Simulation summary

NiSeS (001) (#198), 14.2 Å thick film | GGA-PBEsol | computed band gap Eg: 0.00 eV
Zn2SeS (#160) | B1WC | computed band gap Eg: 2.43 eV